Computed values

Within rev-vdW-DF2//r2SCAN+rVV10, the etch step (*O)SiF3 + MeOH(g) → *OH + SiF3(OCH3)(g) (MeOH breaking the last Si-O back bond; once the site has reacted with 2 HF) on hydroxylated α-cristobalite SiO₂(101) (4.9 OH/nm², single silanols) (1.63 nm² surface cell) (remark: r2SCAN+rVV10 missed its lab check on barriers; a higher saddle may lie on the way; the saddle covers only a later part of the step; the saddle covers only part of the step) is found to have a reverse activation barrier with respect to the adsorbed final state of 0.92 eV.

a Si dangling orbital (•Si≡Ge2Si) in the near-interface region of HfO₂/SiO₂ on (001)-oriented Si₀.₇₅Ge₀.₂₅ strained to the Si lattice (0.6 Å into the Si0.75Ge0.25 from interface 4, the lower (001) face of Si0.75Ge0.25 against SiO2, total charge +1, reaction: Si-H + H on an anion → bare Si + H2) was studied in HISS (remark: one path at one site in one model; an end point may not be fully relaxed; the path dips below its end; the same calculation in HSE06 missed its lab check), where its reverse barrier equals 0.51 eV and its ΔE_rxn equals 0.06 eV.

Within r2SCAN+rVV10, the etch step (*Si)SiF3 → *SiF + SiF2(g) (SiF2 leaving; once the site has reacted with 2 F2) on F-terminated Si(110) (one F per surface Si atom) (1.25 nm² surface cell) (remark: this method missed its lab check on barriers; may include the relief of strain in an etched pit) is found to have a reverse activation barrier with respect to the adsorbed final state of 0.53 eV.

The etch step (*N)2Si(OH)2 + H2O(g) → (*N)Si(OH)3 + *NH (H2O breaking the Si-N back bond; once the site has reacted with 1 H2O; the site also has a dative bond to *NH2) on β-Si3N4(0001) with 6.0 NH2 and 6.0 NH per nm² (1.50 nm² cell) was studied in HSE06-D3(BJ)//r2SCAN+rVV10 (remark: r2SCAN+rVV10 missed its lab check on barriers; a higher saddle may lie on the way; a lower path may exist; other bonds change too), where its reverse barrier equals 1.91 eV.

near-interfacial V_O in an amorphous SiO₂/InGaZnO₄ bilayer, both layers amorphous (6.4 Å into the amorphous InGaZnO4 from interface 1, total charge 0, reaction: the O vacancy + H2 → 2 H on its cations) was studied in r2SCAN+rVV10 (remark: one path at one site in one model; may include a change elsewhere in the stack; not checked against measurements), where its reverse barrier equals 1.26 eV.

Within RPBE, an O vacancy near the SiO₂/4H-SiC(11-20) interface (0.0 Å into the amorphous SiO2 from interface 1, total charge 0, reaction: Si-Si + H2 → Si-H + H-Si) (remark: one path at one site in one model; may include a change elsewhere in the stack; not checked against measurements) is found to have a reverse barrier of 1.66 eV.

A Si dangling bond (backed by three Si, a model of the Pb1 centre) near the interface of model 3 of the SiO₂/Si(001) interface (1.0 Å into the Si from interface 1, total charge +1, reaction: Si-H → bare Si + H in a nearby bond) was studied in HISS (remark: one path at one site in one model; the same calculation in HSE06 missed its lab check), where its reverse barrier equals 0.64 eV.

a Si dangling bond (backed by two Si and one O) near the interface of HfSiO4 on Si(001) (0.6 Å into the Si from interface 2, the lower (001) face of Si against HfSiO4, total charge 0, reaction: Si-H → bare Si + H in a nearby bond) was studied in DFT (r2SCAN) (remark: one path at one site in one model; the products have a lower arrangement; the same calculation in HSE06 missed its lab check), where its reverse barrier equals 0.52 eV and its ΔE_rxn equals 2.16 eV.